[HSE06] Si_In near the a-HfO2/a-In2O3 interface, 3.1 Å into the amorphous In2O3 from interface 1 (remark: one site in one model; a metastable level; the glass itself may hold the carrier; includes a wider rearrangement of the stack; involves a charge at which the stack's own anions bond to each other; this method missed its lab check): thermodynamic charge-state transition energy (+3/+2) measured from the valence band top of amorphous In2O3 = 2.03 eV